Compound & Symmetry & Method & Calculated band gap [eV] \\
\hline
Li2Ti2O3 & R-3m & TASK & 0.59 \\